When CaAgZnSi2 (I-4m2, tetragonal) ((001)-plane biaxial strain: -1.5%) is calculated with HSEsol, the calculated Eg is 0.00 eV. When RuPtGa2 (P4/mmm) is calculated with WC, the calculated Eg is 0.00 eV. We ran DD-RSH-CAM+SOC on SrNiTeO6 (P312, trigonal) and found that its calculated Eg is 4.83 eV. When InPS3 (C2/m, monoclinic) is calculated with sX-LDA, the calculated Eg is 0.80 eV. When rock-salt sodium bromide (shear strain of +2.25% between the [110] and [001] directions) is calculated with r2SCANh, the calculated Eg is 5.63 eV. Experiment gives unstrained NaBr (Fm-3m) a band gap of 7.4 eV. We ran DD-RSH-CAM+SOC on Hf3TiO8 (C2/m, monoclinic) (in the Hf3ZrO8 lattice) and found that its calculated Eg is 5.32 eV. When CsCoS2 (Immm) is calculated with HSE06 hybrid DFT (remark: doubtful), the calculated Eg is 1.03 eV. When titanium(I) fluoride (TiF) (R-3m, rhombohedral) (at p = 3 GPa) is calculated with HISS, the calculated Eg is 0.00 eV.